compound & symmetry & system & functional & remark & WF [eV] & experimental value \\
\hline
(0001) trigonal tellurium surface & #152 & 10.0 Å thick film & DFT-PBE & - & 4.35 & Te (P3121): work function 4.8 eV (approximate value) \\
(111) fcc elemental ruthenium surface & - & 8.7 Å thick film & DFT-PBEsol & - & 5.05 & Ru (hexagonal close packed, P63/mmc): work function 4.71 eV \\
(001) MoCr2Ge6 surface & #21 & 13.4 Å thick film & DFT-r2SCAN & doubtful & 4.52 & - \\
(110) NaPb surface & #123 & 4.8 Å thick film & DFT-PBE & - & 3.28 & - \\
Nb2O5 (diniobium pentoxide) & - & neutral V(Nb) defect (5-fold site) in a sheet, 28-site supercell & DFT-PBE & doubtful & 9.11 & - \\
(010) CoAg2Cu surface & #12 & 4.0 Å thick film & PW91 & - & 4.16 & - \\
(100) CoPdGe2 surface & #4 & 9.5 Å thick film & DFT-PBEsol & - & 4.71 & - \\
Ni2Al5 & R-3m & (11-20) surface, 7.1 Å film & DFT-r2SCAN & - & 4.33 & - \\
Cd4S3Te & R-3m & (11-20) surface, 5.8 Å film & DFT-r2SCAN & - & 5.01 & - \\
ScSb & - & (001) film, about 12 Å thick & DFT-PBE & - & 4.28 & - \\
(11-20) PtAgCu3 surface & #160 & 8.2 Å thick film & DFT-PBE & - & 4.47 & - \\
(11-20) BaSrGa3Al surface & #156 & 6.6 Å thick film & DFT-PBEsol & - & 3.32 & - \\